Calculated properties

ordered ZrRhSb0.5As0.5 (space group P-4m2, No. 115) was studied in HSE, where its elastic Debye temperature θ_D equals 361.4 K.
Within r²SCAN, a Zn-for-vanadium substitution (Zn_V) in Ni3V2O8 (nickel orthovanadate) (space group Cmce, No. 64) (1 out of 4) is found to have a total spin moment per cell of 9 μ_B and a maximum site-projected spin moment of 1.586 μ_B.
A Bi-for-Nb substitution (Bi_Nb) in NbB2 (niobium diboride) (space group P-3m1, No. 164) (1 out of 18) was studied in optB86b-vdW (remark: doubtful: it includes the strain energy of another functional's geometry), where its substitution energy E_sub equals 7.92 eV.
Within r²SCAN+SOC, the (010) surface of ScHfGe4 (space group Amm2, No. 38) (3.8 Å thick layer) is found to have a density of states within about 0.2 eV of the Fermi energy of 0.347 states/eV per atom.